First-principles data

famatinite Cu₃SbS₄ by hybrid DFT (HSE06) => DOS near E_F (about ±0.4 eV) 0.034 states/eV per atom
Ni₃InSn₂ [P6/mmm, hexagonal], substitutional magnesium on the indium site (Mg_In), on 1 of 6 sublattice sites by BEEF-vdW => DOS near E_F (about ±0.4 eV) 0.459 states/eV per atom
VMo₄GeSi₂ [C2/c, monoclinic], substitutional aluminum on the germanium site (Al_Ge), on 1 of 4 sublattice sites by DFT (r2SCAN) => DOS near E_F (about ±0.4 eV) 0.571 states/eV per atom
NbMo₂Se₂Te₄ [P3m1, trigonal], neutral tellurium vacancy (V_Te) (site 3 of 4), calculated in a cell of 36 atoms by mBEEF (remark: doubtful: the cells may differ in a second way, such as a distortion that only some of them made, so their differences needn't come from the stated change) => DOS near E_F (about ±0.4 eV) 0.422 states/eV per atom
Pt5AlSn [P4/mmm], neutral Pt vacancy (11-fold site), 28-atom cell by r²SCAN+SOC => DOS near E_F (about ±0.4 eV) 0.464 states/eV per atom
L10 NbIr, substitutional rhodium on the niobium site (Rh_Nb), doped with 25% rhodium by DFT (PBEsol) => DOS near E_F (about ±0.4 eV) 0.578 states/eV per atom
Hf₂Zn₃Ga [Pmm2, orthorhombic], substitutional aluminum on the zinc site (Al_Zn) (next to 2 Ga and 1 Zn), on 1 of 18 sublattice sites by DFT (r2SCAN) => DOS near E_F (about ±0.4 eV) 0.384 states/eV per atom
ordered Hf₀.₂₅Zr₀.₇₅Sb₀.₅As₀.₅ [P3m1, trigonal] by rev-vdW-DF2 => DOS near E_F (about ±0.4 eV) 0.324 states/eV per atom
Sr₅InGa₅ [P-6m2, hexagonal], neutral gallium vacancy (V_Ga) (4-fold site), calculated in a cell of 33 atoms by r²SCAN+SOC => DOS near E_F (about ±0.4 eV) 0.508 states/eV per atom
Ti₃NbZn₈ [P3m1, trigonal], substitutional silver on the zinc site (Ag_Zn) (site 1 of 4), on 1 of 24 sublattice sites by DFT (PBEsol) => DOS near E_F (about ±0.4 eV) 0.798 states/eV per atom, spin polarization near the Fermi level -8.86 %, total magnetic moment per cell 9.735 μB, highest spin magnetic moment among all atomic sites 1.056 μB
AuAg2In [P-3m1] by r²SCAN+SOC (remark: doubtful) => DOS near E_F (about ±0.4 eV) 0.268 states/eV per atom
Ag₄Sn₂Se₅ [P-1, triclinic], substitutional phosphorus on the selenium site (P_Se) (next to 6 Sn), on 1 of 15 sublattice sites by hybrid DFT (HSE06) => DOS near E_F (about ±0.4 eV) 0.405 states/eV per atom
Mn₂IrAl [F-43m, cubic] by SCAN+rVV10 => DOS near E_F (about ±0.4 eV) 0.418 states/eV per atom, highest spin magnetic moment among all atomic sites 3.912 μB
Pt2Ni2Cu2Al9 [P-3m1], neutral Ni vacancy, 45-atom cell by vdW-DF3-opt1 => DOS near E_F (about ±0.4 eV) 0.234 states/eV per atom
Hf₃Ni₄Ge₂Si₂ [C2/m, monoclinic], substitutional indium on the silicon site (In_Si), on 1 of 6 sublattice sites by DFT (PBEsol) => DOS near E_F (about ±0.4 eV) 0.409 states/eV per atom
CaLaAg₄Si₄ [P4/mmm, tetragonal], substitutional arsenic on the silicon site (As_Si) (site 1 of 2), on 1 of 16 sublattice sites by DFT (LDA) => DOS near E_F (about ±0.4 eV) 0.260 states/eV per atom
Ti₃B₄ [C2/m, monoclinic], substitutional aluminum on the boron site (Al_B) (3-fold site), on 1 of 20 sublattice sites by DFT (PBEsol) => DOS near E_F (about ±0.4 eV) 0.402 states/eV per atom
ordered Hf₀.₅Zr₀.₅NbN₂ [P-1, triclinic], substitutional oxygen on the nitrogen site (O_N) (next to 1 Hf, 3 Nb and 2 Zr), on 1 of 16 sublattice sites by DFT (r2SCAN) => DOS near E_F (about ±0.4 eV) 0.245 states/eV per atom
CoNi₅Zn₆ [Cmmm, orthorhombic] by DFT (PBEsol) (remark: doubtful: it relaxed to a cell whose proportions differ from the given one's by over 8%) => DOS near E_F (about ±0.4 eV) 0.477 states/eV per atom
La₄IrSe₂S [P2/m, monoclinic], neutral iridium vacancy (V_Ir), calculated in a cell of 32 atoms by DFT (r2SCAN) => DOS near E_F (about ±0.4 eV) 0.679 states/eV per atom
TiNb₂As [P1, triclinic], neutral niobium-on-arsenic antisite defect (Nb_As), calculated in a cell of 32 atoms by DFT (PBEsol) (remark: doubtful: it relaxed to a cell whose proportions differ from the given one's by over 8%) => DOS near E_F (about ±0.4 eV) 0.858 states/eV per atom
LuPd₂Si₂ [I4/mmm, tetragonal], substitutional platinum on the palladium site (Pt_Pd), on 1 of 10 sublattice sites by DFT (PBEsol) => DOS near E_F (about ±0.4 eV) 0.488 states/eV per atom
NbRh₃ [Pm-3m, cubic] by LAK => DOS near E_F (about ±0.4 eV) 0.630 states/eV per atom
Sr2CaAg2Al7 [C2/m], neutral Al vacancy (site 1 of 3), 36-atom cell by hybrid DFT (HSE06) => DOS near E_F (about ±0.4 eV) 0.367 states/eV per atom